DFT results

r2SCAN run on Ag3ZnIn3 in P63/mmc, (0001) surface, 8.9 Å film (remark: doubtful) finished: density of states within about 0.2 eV of the Fermi level = 0.324 states/eV per atom
r2SCAN run on FeTi5N6(0 1 0) slab in C2/m, 8.9 Å slab (remark: not the ground state) finished: density of states within about 0.2 eV of the Fermi level = 0.328 states/eV per atom, spin polarisation near the Fermi level = 6.44 %, largest spin moment on one atom = 3.260 μB
r²SCAN+D3(BJ) run on Zn2AgPd in Fm-3m finished: density of states within about 0.2 eV of the Fermi level = 0.285 states/eV per atom, mean Fermi velocity = 12.35 10⁵ m/s
rev-vdW-DF2 run on Ni4CoFe5, (110)-oriented slab, film thickness ca. 8 Å, Miller indices {310} in the underlying tetragonal lattice, Pt substitution at the outermost Fe positions finished: density of states within about 0.2 eV of the Fermi level = 0.955 states/eV per atom, spin polarisation near the Fermi level = -56.93 %, largest spin moment on one atom = 2.827 μB
optB88-vdW run on CoVSi(11-20) slab in P6_3mc, 5.8 Å slab finished: density of states within about 0.2 eV of the Fermi level = 1.352 states/eV per atom
HSE03 run on TiNb2Mo3 in P4/mmm, (110) surface, 6.7 Å film (remark: doubtful) finished: density of states within about 0.2 eV of the Fermi level = 0.814 states/eV per atom
rev-vdW-DF2 run on PdNi2P, (010) film, about 8 Å thick (on the ordered crystal's own axes) finished: density of states within about 0.2 eV of the Fermi level = 0.643 states/eV per atom
LDA run on NiCo3(1 0 0) slab in Pmmn, 11.9 Å slab finished: density of states within about 0.2 eV of the Fermi level = 0.932 states/eV per atom, spin polarisation near the Fermi level = -60.58 %, largest spin moment on one atom = 1.675 μB
r2SCAN run on CuRh2W in I4/mmm finished: density of states within about 0.2 eV of the Fermi level = 0.420 states/eV per atom, mean Fermi velocity = 5.859 10⁵ m/s
HSE06 run on SnAuSb(0 0 1) slab in P2_13, 13.3 Å slab (remark: doubtful) finished: density of states within about 0.2 eV of the Fermi level = 0.257 states/eV per atom
HSE06 run on AgCaSr(1 1 0) slab in I4mm, 10.7 Å slab finished: density of states within about 0.2 eV of the Fermi level = 0.691 states/eV per atom
PBEsol run on Au2InSb(11-20) slab in R-3m, 6.3 Å slab (remark: doubtful: the cell's symmetry or starting geometry may have kept it from a lower structure) finished: density of states within about 0.2 eV of the Fermi level = 0.597 states/eV per atom
PBEsol run on NiCo(11-20) slab in P-6m2, 6.1 Å slab finished: density of states within about 0.2 eV of the Fermi level = 1.382 states/eV per atom, spin polarisation near the Fermi level = -77.82 %, largest spin moment on one atom = 1.964 μB
r2SCAN run on MgNbPt2 in P4/mmm finished: density of states within about 0.2 eV of the Fermi level = 0.371 states/eV per atom
PBEsol run on In2Au3Pd2, (100)-oriented slab, thickness: approx. 9 Å, indexing: ordered cell (remark: doubtful) finished: density of states within about 0.2 eV of the Fermi level = 0.421 states/eV per atom
vdW-DF-cx run on Pt2Ta in Immm finished: density of states within about 0.2 eV of the Fermi level = 0.521 states/eV per atom, mean Fermi velocity = 6.119 10⁵ m/s